Calculated properties

compound & symmetry & case & functional & remark & result \\
\hline
amorphous Al2O3 on amorphous In3GaZn2O8 & - & Al atom (bonded to 4 O at 1.75 to 1.91 Å and 1 F at 1.87 Å; bonded to the added F; 2.2 Å into the amorphous Al2O3 from the interface) at an O vacancy with added F (charge +1; 1.8 Å into the amorphous Al2O3 from the interface) in a stack & r²SCAN ΔSCF on HSE06 geometries & atoms' shifts narrowly missed their lab check; one small model of the interface; includes a wider rearrangement of the stack; the frozen core made Al's shifts 12% off in test molecules & ΔE_B(Al 2p) relative to the same atom in the defect-free system 0.80 eV \\
all-amorphous ZrO2-on-Al2O3 stack & - & Al atom (bonded to 4 O at 1.72 to 1.77 Å; 2.0 Å from the defect's centre; 1.1 Å into the amorphous Al2O3 from the interface) at an O vacancy (charge +2; 0.5 Å into the amorphous Al2O3 from the interface) in a stack & HSE06 ΔSCF & atoms' shifts narrowly missed their lab check; one small model of the interface; includes a wider rearrangement of the stack; the frozen core made Al's shifts 12% off in test molecules & ΔE_B(Al 2p) relative to the same atom in the defect-free system 0.37 eV \\
monoclinic-phase HfO2(001) capacitor with Ti3AlC(001) electrodes & - & Al atom (bonded to 1 O at 1.90 Å and 5 Ti at 2.76 to 3.14 Å; 2.7 Å from the defect's centre; in the electrode's outer plane) at a Ti vacancy (in the electrode's outer plane) in a stack & LAK ΔSCF on r²SCAN geometries & atoms' shifts narrowly missed their lab check; one small model of the interface; atoms move off their sites; the stack's own moments are left out; the frozen core made Al's shifts 12% off in test molecules & ΔE_B(Al 2p) relative to the same atom in the defect-free system 0.71 eV \\
wurtzite aluminum nitride & #186 & Au_Al, charge -2, atom: Al with 4 N at 1.81 to 1.91 Å, 3.1 Å from the defect & r²SCAN ΔSCF & such values missed their lab check, which had only other elements & Al 2p XPS chemical shift relative to the defect-free host -1.18 eV; initial-state contribution to the Al 2p core-level shift relative to the perfect crystal -1.15 eV; final-state contribution to the Al 2p core-level shift relative to the perfect crystal -0.03 eV \\
all-amorphous Al2O3-on-InGaZnO4 stack & - & Al atom (bonded to 4 O at 1.74 to 2.15 Å and 1 S at 2.35 Å; bonded to the added S; 3.3 Å into the amorphous Al2O3 from the interface) at an O vacancy with added S (charge +2; 5.6 Å into the amorphous Al2O3 from the interface) in a stack & HSE06 ΔSCF & atoms' shifts narrowly missed their lab check; one small model of the interface; includes a wider rearrangement of the stack; the frozen core made Al's shifts 12% off in test molecules & ΔE_B(Al 2p) relative to the same atom in the defect-free system 0.75 eV \\